{"compound": "Ba₂Cu₃Ag(015)", "space_group": "Imm2, orthorhombic", "method": "r2SCAN", "surface energy [J/m2]": 0.65}
{"compound": "indium monoxide(213)", "space_group": "I4/mmm, tetragonal", "method": "r2SCAN", "surface energy [J/m2]": 0.88}
{"compound": "Bi₂Sc₃Hf₄N₆(0001)", "space_group": "P3̄m1, trigonal", "method": "r2SCAN", "surface energy [J/m2]": 0.07}
{"compound": "half-Heusler HfRhSb", "space_group": "F-43m", "system": "(331) surface", "method": "r2SCAN", "remark": "may be polar", "surface energy [J/m2]": 1.92}